Crystal & Space group & Case & Theory & Remark & Result \\
\hline
monoclinic HfZrSe$_{4}$ & C2/m, monoclinic & ultrathin sheet, 2 layers thick & PBE0@PBE & doubtful: the step to a band edge, which was taken from another method's bands, may not hold here & theoretical minimum direct band gap 1.783 eV \\
LuH3O3 & P63 & Zr substituting for Lu, 1 in 4 & r2SCAN meta-GGA & - & net spin magnetic moment per cell 1 μB; maximum local spin moment 0.056 μB \\
monoclinic BiSbTe$_{3}$ & C2/m, monoclinic & ultrathin sheet, 2 layers thick & rev-vdW-DF2 & - & E$_{vac}$ − E$_{CBM}$ 4.58 eV \\
C15 ZrZn2 & Fd-3m & - & LAK & doubtful & density of states within about 0.4 eV of the Fermi energy 0.889 states/eV per atom \\